crystal; case; theory; remark; result
the gas-phase dissociative ionization e⁻ + ZrCl2Br2 → ZrCl2Br⁺ + Br + 2 e⁻; -; ωB97M-V//ωB97X-D3(BJ); not checked against measurements; minimum energy thermochemically required for the reaction at 0 K 11.92 eV
amorphous phase of In-Ga-Zn-O with 4:2:3 cation stoichiometry; "Zn atom (bonded to 4 O; to 5 O without the defect; 2.73 Å from the defect) at interstitial H (charge -1; as a hydroxyl; nearest metals Zn at 2.3 Å, Ga at 2.3 Å, Zn at 2.6 Å, Zn at 2.7 Å and In at 2.7 Å)"; LAK on r2SCAN geometries; "such values missed their lab check; a learned potential made the glass; metals trap two of the electrons, and in HSE06 such forms are almost never as stable as charge +1"; nuclear quadrupole coupling constant C_Q of ⁶⁷Zn 36.1 MHz